First-principles data

H_fcc/Ru(0001) at θ_H = 1, In atom (in a molecule with no bond to the surface; bonded to 3 C) of intact adsorbed InMe3, adsorbed at an areal density of 0.99/nm² / r2SCAN+rVV10 / In-C bond distance: 2.18 angstrom / Δz above the uppermost heavy atom of the adsorbate-free surface: 3.4 angstrom